Calculated properties

When an ordered monolayer of the amine C4H11N (R-NH2 → RNH2*, R = butyl) on bare Au(111) substrate (surface density 3.92 molecules per nm², 2 in each cell) is calculated with optB88-vdW on rev-vdW-DF2 geometries (remark: not checked against measurements; without the herringbone reconstruction; not every molecule is bonded to the surface), the ΔE_rxn per molecule (vs uncoated surface + gas, negative if favourable) is -1.05 eV. We ran optB88-vdW on rev-vdW-DF2 geometries on an ordered monolayer of the phosphonic acid C11H23O3P (R-PO(OH)2 → RPO3H* + H*, R = undec-10-enyl, H* on a surface anion) on pristine anatase TiO2(101) (surface density 3.45 molecules per nm², 2 in each cell) (remark: not checked against measurements) and found that its ΔE_rxn per molecule (vs uncoated surface + gas, negative if favourable) is -3.42 eV. We ran optB88-vdW on rev-vdW-DF2 geometries on an ordered monolayer of the carboxylic acid C7H6O2 (R-COOH → RCOO* + H*, R = phenyl, H* on a surface anion) on clean AlN(10-10) surface (surface density 3.24 molecules per nm², 1 in each cell) (remark: not checked against measurements) and found that its ΔE_rxn per molecule (vs uncoated surface + gas, negative if favourable) is -5.09 eV. When an ordered monolayer of the carboxylic acid C12H24O3 (R-COOH → RCOO* + ½ H2, R = 11-hydroxyundecyl) on bare Ta(110) substrate (surface density 4.35 molecules per nm², 1 in each cell) is calculated with BEEF-vdW on rev-vdW-DF2 geometries (remark: not checked against measurements; a carboxylate has bent over, and binds through its carbon too), the ΔE_rxn per molecule (vs uncoated surface + gas, negative if favourable) is -3.61 eV. We ran optB88-vdW on rev-vdW-DF2 geometries on an ordered monolayer of the thiol C18H38S (R-SH → RS* + H*, R = octadecyl, H* on a surface anion) on bare β-Ga2O3(010) (surface density 4.37 molecules per nm², 3 in each cell) (remark: not checked against measurements; the uncoated surface has a lower, rebuilt form) and found that its ΔE_rxn per molecule (vs uncoated surface + gas, negative if favourable) is -4.01 eV. We ran BEEF-vdW on rev-vdW-DF2 geometries on an ordered monolayer of the carboxylic acid C3H6O2 (R-COOH → RCOO* + H*, R = ethyl, H* on a surface anion) on clean GaN(10-10) surface (surface density 3.04 molecules per nm², 1 in each cell) (remark: not checked against measurements) and found that its ΔE_rxn per molecule (vs uncoated surface + gas, negative if favourable) is -3.29 eV. We ran rev-vdW-DF2 on an ordered monolayer of the phosphonic acid C7H9O3P (R-PO(OH)2 → RPO3H* + H*, R = benzyl, H* on a surface anion) on unmodified HfO2(-111) in the monoclinic phase (surface density 2.29 molecules per nm², 1 in each cell) (remark: not checked against measurements; protons moved, so the layer isn't quite the equation's product) and found that its ΔE_rxn per molecule (vs uncoated surface + gas, negative if favourable) is -4.04 eV and its reaction energy per unit area relative to the uncoated surface and gas-phase molecules (negative = favorable) is -9.3 eV/nm². When an ordered monolayer of the alkyne C8H6 (R-C≡CH → RCC* + ½ H2, R = phenyl) on clean TiN(100) surface (surface density 4.48 molecules per nm², 2 in each cell) is calculated with optB88-vdW on rev-vdW-DF2 geometries (remark: not checked against measurements), the ΔE_rxn per molecule (vs uncoated surface + gas, negative if favourable) is -0.91 eV. We ran rev-vdW-DF2 on an ordered monolayer of the thiol C6H6S (R-SH → RS* + H*, R = phenyl, H* on a surface anion) on bare wurtzite ZnO(10-10) (surface density 2.39 molecules per nm², 2 in each cell) (remark: not checked against measurements) and found that its ΔE_rxn per molecule (vs uncoated surface + gas, negative if favourable) is -2.31 eV and its reaction energy per unit area relative to the uncoated surface and gas-phase molecules (negative = favorable) is -5.5 eV/nm². We ran rev-vdW-DF2 on an ordered monolayer of the carboxylic acid C13H23F3O2 (R-COOH → RCOO* + H*, R = 12,12,12-trifluorododecyl, H* on a surface anion) on rutile SnO2, clean (110) surface (surface density 3.11 molecules per nm², 2 in each cell) (remark: not checked against measurements; sensitive to the slab's thickness) and found that its ΔE_rxn per molecule (vs uncoated surface + gas, negative if favourable) is -3.26 eV and its reaction energy per unit area relative to the uncoated surface and gas-phase molecules (negative = favorable) is -10.1 eV/nm². When an ordered monolayer of the alcohol C12H26O (R-OH → RO* + H*, R = dodecyl, H* on a surface anion) on bare tetragonal SrTiO3(001), SrO-ended (3.3 molecules per nm², 1 per cell) is calculated with BEEF-vdW on rev-vdW-DF2 geometries (remark: not checked against measurements), the ΔE_rxn per molecule (vs uncoated surface + gas, negative if favourable) is -1.87 eV. We ran r²SCAN+rVV10 on rev-vdW-DF2 geometries on an ordered monolayer of the alkyne C12H5F17 (R-C≡CH → RCC* + ½ H2, R = 1H,1H,2H,2H-perfluorodecyl) on bare Ir(111) (3.14 molecules per nm², 2 per cell) (remark: not checked against measurements; a thicker slab probably binds a little more strongly) and found that its ΔE_rxn per molecule (vs uncoated surface + gas, negative if favourable) is -2.90 eV. We ran optB88-vdW on rev-vdW-DF2 geometries on an ordered monolayer of the carboxylic acid C9H18O2 (R-COOH → RCOO* + H*, R = octyl, H* on a surface anion) on clean hexagonal La2O3(0001) slab (surface density 2.99 molecules per nm², 2 in each cell) (remark: not checked against measurements; includes a rearrangement of the surface) and found that its ΔE_rxn per molecule (vs uncoated surface + gas, negative if favourable) is -2.76 eV. We ran r²SCAN+rVV10 on rev-vdW-DF2 geometries on an ordered monolayer of the carboxylic acid C12H25NO2 (R-COOH → RCOO* + ½ H2, R = 11-aminoundecyl) on bare W(110) substrate (surface density 3.54 molecules per nm², 1 in each cell) (remark: not checked against measurements; a carboxylate has bent over, and binds through its carbon too) and found that its ΔE_rxn per molecule (vs uncoated surface + gas, negative if favourable) is -3.34 eV. When an ordered monolayer of the phosphonic acid C6H6F9O3P (R-PO(OH)2 → RPO3H* + ½ H2, R = 1H,1H,2H,2H-perfluorohexyl) on bare Ag(111) (2.32 molecules per nm², 1 per cell) is calculated with optB88-vdW on rev-vdW-DF2 geometries (remark: not checked against measurements), the ΔE_rxn per molecule (vs uncoated surface + gas, negative if favourable) is -1.80 eV. When an ordered monolayer of the sulfonic acid C6H6O3S (R-SO3H → RSO3* + ½ H2, R = phenyl) on bare Rh(111) (3.22 molecules per nm², 1 per cell) is calculated with optB88-vdW on rev-vdW-DF2 geometries (remark: not checked against measurements), the ΔE_rxn per molecule (vs uncoated surface + gas, negative if favourable) is -1.54 eV. We ran optB88-vdW on rev-vdW-DF2 geometries on an ordered monolayer of the carboxylic acid C12H22O2 (R-COOH → RCOO* + ½ H2, R = undec-10-enyl) on bare Pt(111) substrate (surface density 4.28 molecules per nm², 2 in each cell) (remark: not checked against measurements) and found that its ΔE_rxn per molecule (vs uncoated surface + gas, negative if favourable) is -1.50 eV. We ran rev-vdW-DF2 on an ordered monolayer of the carboxylic acid C9H18O2 (R-COOH → RCOO* + ½ H2, R = octyl) on bare Ti(0001) substrate (surface density 4.49 molecules per nm², 1 in each cell) (remark: not checked against measurements; r2SCAN+rVV10's magnetism here may be an artefact; a carboxylate has bent over, and binds through its carbon too; without spin, though the layer may be magnetic) and found that its ΔE_rxn per molecule (vs uncoated surface + gas, negative if favourable) is -5.49 eV and its reaction energy per unit area relative to the uncoated surface and gas-phase molecules (negative = favorable) is -24.7 eV/nm². When an ordered monolayer of the amine C6H7N (R-NH2 → RNH2*, R = phenyl) on clean RuAl(110) surface (surface density 3.99 molecules per nm², 2 in each cell) is calculated with BEEF-vdW on rev-vdW-DF2 geometries (remark: not checked against measurements; r2SCAN+rVV10's magnetism here may be an artefact), the ΔE_rxn per molecule (vs uncoated surface + gas, negative if favourable) is -0.35 eV and the WF of the uncoated surface is 4.92 eV. We ran r²SCAN+rVV10 on rev-vdW-DF2 geometries on an ordered monolayer of the alcohol C10H5F17O (R-OH → RO* + ½ H2, R = 1H,1H,2H,2H-perfluorodecyl) on bare Ru(0001) substrate (surface density 2.65 molecules per nm², 1 in each cell) (remark: not checked against measurements) and found that its ΔE_rxn per molecule (vs uncoated surface + gas, negative if favourable) is -1.74 eV and its WF of the uncoated surface is 5.18 eV. We ran rev-vdW-DF2 on an ordered monolayer of the amine C18H39N (R-NH2 → RNH2*, R = octadecyl) on rutile GeO2, clean (110) surface (surface density 4.2 molecules per nm², 3 in each cell) (remark: not checked against measurements; sensitive to the slab's thickness; not every molecule is bonded to the surface) and found that its ΔE_rxn per molecule (vs uncoated surface + gas, negative if favourable) is -2.82 eV and its reaction energy per unit area relative to the uncoated surface and gas-phase molecules (negative = favorable) is -11.9 eV/nm². When an ordered monolayer of the carboxylic acid C12H25NO2 (R-COOH → RCOO* + ½ H2, R = 11-aminoundecyl) on bare Ni(111) (5.5 molecules per nm², 2 per cell) is calculated with rev-vdW-DF2 (remark: not checked against measurements), the ΔE_rxn per molecule (vs uncoated surface + gas, negative if favourable) is -1.78 eV, the reaction energy per unit area relative to the uncoated surface and gas-phase molecules (negative = favorable) is -9.8 eV/nm² and the WF of the uncoated surface is 5.37 eV. When an ordered monolayer of the carboxylic acid C7HF5O2 (R-COOH → RCOO* + H*, R = pentafluorophenyl, H* on a surface anion) on bare Cu2O(111) (2.15 molecules per nm², 2 per cell) is calculated with BEEF-vdW on rev-vdW-DF2 geometries (remark: not checked against measurements; a non-stoichiometric surface may be more stable; protons moved, so the layer isn't quite the equation's product; includes a rearrangement of the surface), the ΔE_rxn per molecule (vs uncoated surface + gas, negative if favourable) is -1.67 eV. We ran BEEF-vdW on rev-vdW-DF2 geometries on an ordered monolayer of the sulfonic acid C10H5F17O3S (R-SO3H → RSO3* + H*, R = 1H,1H,2H,2H-perfluorodecyl, H* on a surface anion) on pristine α-Al2O3(1-102) (surface density 2.05 molecules per nm², 1 in each cell) (remark: not checked against measurements) and found that its ΔE_rxn per molecule (vs uncoated surface + gas, negative if favourable) is -3.67 eV.